Computed values

Q: What does PBE+D3(BJ) give for PbSiP2 (P3m1) (at 4 GPa)?
A: The (V − V0)/V0 is -9.460 %.